Computed values

crystal & symmetry & case & functional & result & observed \\
\hline
TiS2 & #164 & - & PBE+D3(BJ) & a-axis lattice constant 3.357 Å; c-axis length 5.511 Å & a = 3.407, c = 5.695 Å (C6, 298 K, Ti1+xS2, x near 0) \\
YRh2Si2 & #139 & Au(Rh) center, 1 out of 10 & r2SCAN & a-axis lattice constant 4.051 Å; c-axis length 9.994 Å; average distance from the dopant site to its 4 nearest neighbors 2.507 Å; ΔV_atom/V_atom 0.875 % & - \\
NbW2Mo2 & I4mm & Pb substituting for Mo (next to 4 Nb and 4 W), 10% Pb & PBE & a-axis lattice constant 3.211 Å; c-axis length 16.13 Å; average distance from the dopant site to its 8 nearest neighbors 2.871 Å; ΔV_atom/V_atom 1.792 % & - \\
ordered Ge0.125Si0.875 & #146 & - & PBEsol & a-axis lattice constant 9.393 Å; c-axis length 5.743 Å & - \\